compound	space group	theory	result
Co4Mn2SiGe	P4/mmm	DFT (r2SCAN)	density of states within about 0.4 eV of the Fermi level 0.312 states/eV per atom; spin polarisation near the Fermi level 79.14 %; largest spin moment on one atom 3.273 μB
ScHfZr5Ti	Amm2	DFT-PBEsol	formation energy 0.0 eV/atom